{"compound": "a-InGaZnO4 surface with an areal OH density of 6.9 × 10¹⁴ cm⁻²", "system": "reaction OH* + HCOOH → O2CH* + H2O (surface group's replacement), simulation cell of area 1.16 nm²", "method": "rev-vdW-DF2//r²SCAN+rVV10", "remark": "not checked against measurements; a more strongly bound state lies off this path; one patch of a glass that a learned potential made; the gas binds more strongly elsewhere, from where a barrier would be higher", "adsorption energy before reaction (negative if bound) [eV]": -0.95}
{"compound": "alpha-quartz SiO2", "system": "nearest-neighbor F_O–C_Si pair, total magnetization (μB): 0 for q = +1, 1 for q = 0, metastable minimum for q = +1", "method": "DD-r²SCAN", "remark": "it has rearranged away from the named sites; such values missed their lab check", "vertical emission energy if radiative (electron capture at charge +1) [eV]": 1.87, "vertical photoionization energy (electron release from charge 0) [eV]": 6.81, "vertical emission energy if radiative (hole capture at charge 0) [eV]": 3.77, "vertical photoionization energy (hole release from charge +1) [eV]": 8.71}
{"compound": "clean InAs (110)", "system": "neutral Zn atom on In's site, surface supercell of 1.57 nm²", "method": "r²SCAN+rVV10", "remark": "this method missed its lab check", "segregation energy from the sixth atomic layer to the top atomic layer (negative if favourable) [eV]": -0.06, "segregation energy from the sixth atomic layer to the second atomic layer (negative if favourable) [eV]": 0.10, "segregation energy from the sixth atomic layer to the third atomic layer (negative if favourable) [eV]": 0.00, "segregation energy from the sixth atomic layer to the fourth atomic layer (negative if favourable) [eV]": -0.01}
{"compound": "GaN", "system": "nearest-neighbor F_N–As_N pair, charge +1, spin 1/2, about C1 symmetry, nucleus: Ga with 2 N at 1.92 Å and 1 As at 2.28 Å, with the most spin", "method": "PBEsol on HSE06 geometries", "remark": "this charge is never the stable one; the isotropic part lacks core polarization", "isotropic ⁶⁹Ga hyperfine coupling a [MHz]": 1169, "axial ⁶⁹Ga hyperfine coupling b (A∥ = a + 2b) [MHz]": 75.9}
{"compound": "CoSi", "space_group": "P213, #198", "system": "N_i center, most stable position, N coordination: 2 Si + 3 Co", "method": "r2SCAN", "remark": "rough, from a coarse k-mesh", "relaxation volume [Å³]": 10.3}
{"compound": "a free-standing (001) film of 6 cation layers cut from antipolar orthorhombic (Pbca) HfO2", "system": "indexed on a 10.0 × 5.2 × 5.0 Å cell, bare, doped with 1 La for Hf and 1 interstitial H per 52 Å² cell, dopants in the second cation layer", "method": "r²SCAN+rVV10", "remark": "not checked against measurements; includes a move of the H to the surface; the k-mesh can miss a band edge", "ionisation energy (face near the dopants) [eV]": 6.09, "ionisation energy (far face) [eV]": 7.08, "electron affinity (face near the dopants) [eV]": 2.13, "electron affinity (far face) [eV]": 3.12, "calculated band gap (counting any surface states) [eV]": 3.96}
{"compound": "first TS of aqueous H2SO5-mediated Si-Si bond oxidation in the silicon model cluster Si(SiH3)2F-SiH3", "system": "3 further explicit waters, etchant at 1 mol/L, its parts already together, multistep oxidation; at this point: Si-O forms and H transfer", "method": "ωB97M-V/SMD//B3LYP-D4", "remark": "the vibrations don't confirm a saddle", "Si-Si Wiberg bond order (bond to the leaving group)": 0.92, "intrinsic atomic orbital charge on the central Si [e]": 0.61, "intrinsic atomic orbital charge on the leaving Si [e]": 0.36, "Si-O Wiberg bond order (forming bond)": 0.43}
{"compound": "hydroxyl-terminated hexagonal La2O3(0001) with a surface OH density of 10.0 nm⁻²", "system": "N atom (in C6H18N3Ti; bonded to 2 C and Ti; accepting an H bond from O; one of 3 alike) of the adsorbed product of the step O-H* + Ti(NMe2)4 → O-Ti(NMe2)3* + HNMe2, adsorption density 0.83 nm⁻²", "method": "r²SCAN ΔSCF on r²SCAN+rVV10 geometries", "remark": "not checked against measurements; one of several forms of this termination; the surface is metastable, as it has a lower form; the product may have lower forms; a little less sure, as it converged slowly", "core-level N 1s binding-energy shift (relative to N bonded to 2 C and Ti in gaseous Ti(NMe2)4) [eV]": -1.58, "final-state (screening) part of the N 1s shift (relative to N bonded to 2 C and Ti in gaseous Ti(NMe2)4) [eV]": -0.79}
{"compound": "zinc-blende BP", "space_group": "F-43m", "system": "interstitial O, neutral", "method": "r²SCAN + T-matrix", "remark": "not checked against measurements; rough, as an atom is too loosely held to be harmonic", "lowest resonant phonon-scattering frequency (sharp or broad, from the scattering phase shifts) [THz]": 1.6}
{"compound": "bare (100)-oriented TiN surface", "system": "ordered monolayer of the phosphonic acid C11H25O4P (R-PO(OH)2 → RPO3H* + ½ H2, R = 11-hydroxyundecyl), 4.48 molecules/nm², 2 per cell", "method": "rev-vdW-DF2", "number of gauche bonds in the tails [per cell]": 0, "mean number of bonds to the surface [per molecule]": 2, "mean bond length from the molecule's O to the surface's Ti [Å]": 2.07}
{"compound": "bare InP(110)", "system": "band of the symmetric N-C stretch of CH3 bonded to N (one mode per cell) at the reacting site after the step SiMe3(NMe2) → SiMe3* + NMe2*, 1.5 nm² cell", "method": "PBEsol", "remark": "the product may have lower forms", "mean length of the stretching bonds [Å]": 1.440}
{"compound": "AlN", "system": "nearest-neighbor Sc_Al–O_N pair, charge 0, spin 1/2, about C1 symmetry, nucleus: O with 3 Al at 1.84 to 1.96 Å and 1 Sc at 2.14 Å, part of the defect, 2.14 Å from the atom with the most spin", "method": "r²SCAN on HSE06 geometries", "quadrupole coupling eQVzz/h of ¹⁷O [MHz]": 2.11, "net spin on the atom (in its Voronoi cell) [electrons]": 0.069}
{"compound": "the reaction SiHOC(CH3)(CHC(CH3)(O))* → SiOC(CH3)(CHC(CH3)(O))* + H* on Co/Si-terminated CoSi2(110)", "method": "r²SCAN+rVV10//rev-vdW-DF2", "remark": "the same calculation in rev-vdW-DF2 missed its lab check", "activation barrier from the adsorbed reactant [eV]": 0.64}
{"compound": "monoclinic P21/c HfO2 with 6.25% cation-site Sr doping and 3.12% of O sites vacant for charge compensation", "system": "in-plane cell vectors of the polar phase's (111) plane scaled by +2% biaxial strain, own orientation of lowest energy, one special quasi-random Hf30Sr2O62 cell", "method": "HSE06 on r²SCAN+rVV10 geometries", "remark": "not checked against measurements; the polar phase is strongly distorted", "energy relative to the polar Pca21 film [meV per formula unit]": 24.2}
{"compound": "AuSn", "space_group": "P63/mmc", "system": "NiAs-type structure, in shear on (10-10) along [-12-10], other stresses relaxed", "method": "PBEsol", "remark": "past the first instability in r2SCAN", "true shear stress (at 31.5% shear strain) [GPa]": 3.09, "true shear stress (at 35% shear strain) [GPa]": 3.18, "true shear stress (at 36.8% shear strain) [GPa]": 3.14, "true shear stress (at 38.5% shear strain) [GPa]": 2.98}
{"compound": "HfSiO4", "space_group": "I41/amd, #141", "system": "nearest-neighbor La_Hf–Al_Si pair, charge -1, spin 1/2, about C1 symmetry, nucleus: O with 1 Si at 1.64 Å and 2 Hf at 2.14 to 2.28 Å, 2.37 Å from the atom with the most spin", "method": "DD-PBE0 on HSE06 geometries", "isotropic ¹⁷O hyperfine coupling a [MHz]": -33.6, "axial ¹⁷O hyperfine coupling b (A∥ = a + 2b) [MHz]": -25.8, "quadrupole coupling eQVzz/h of ¹⁷O [MHz]": 2.42, "net spin on the atom (in its Voronoi cell) [electrons]": 0.147}